Computed values

We ran DFT-PBE on CoCu (space group P63/mmc) and found that its mean atomic volume is 11.5 A^3/atom.

We ran PW91 on Ba2LaSbO6 (space group C2/m) and found that its mean atomic volume is 16.8 A^3/atom.